Q: What does PBE+D3(BJ) give for trigonal ordered GaSe<sub>0.25</sub>S<sub>0.75</sub> (P3m1) (+0.5% biaxial strain parallel to (0001))?
A: The strain along the (0001) plane normal is -0.209 %.